{"formula": "hexagonal Ni3Ta4", "sg": "P6/mmm", "xc": "LDA", "volume per atom [Å^3/atom]": 14.0}
{"formula": "tetragonal GaNiMg", "sg": "I4mm", "xc": "GGA-PBEsol", "volume per atom [Å^3/atom]": 14.4}
{"formula": "monoclinic Ga2SeS", "sg": "C2/m", "xc": "rVV10", "volume per atom [Å^3/atom]": 24.2}
{"formula": "rhombohedral CuNiIrBa", "sg": "R3m", "case": "-0.8% biaxial strain parallel to (0001)", "xc": "LDA", "volume per atom [Å^3/atom]": 19.5}
{"formula": "Zn4SiGeO8", "sg": "F-43m", "xc": "GGA-PBEsol", "volume per atom [Å^3/atom]": 10.0}
{"formula": "monoclinic Ti4Si3Ge", "sg": "C2/m", "xc": "r²SCAN", "volume per atom [Å^3/atom]": 14.8}
{"formula": "tetragonal Al4CuCo3", "sg": "P4/mmm", "xc": "HSE", "volume per atom [Å^3/atom]": 11.6}
{"formula": "cubic LiNa7Te4", "sg": "P-43m", "xc": "r²SCAN", "volume per atom [Å^3/atom]": 31.1}
{"formula": "trigonal HgHfSe2", "sg": "P3m1", "xc": "r²SCAN", "volume per atom [Å^3/atom]": 29.7}
{"formula": "tetragonal CrYSi", "sg": "P4/nmm", "xc": "SevenNet-l3i5 (machine-learned potential)", "remark": "not the ground state", "volume per atom [Å^3/atom]": 19.2}
{"formula": "Zr2TiVN4", "sg": "P3m1", "xc": "r²SCAN", "volume per atom [Å^3/atom]": 10.5}
{"formula": "tetragonal LuSeF", "sg": "P4/nmm", "xc": "mBEEF", "volume per atom [Å^3/atom]": 16.7}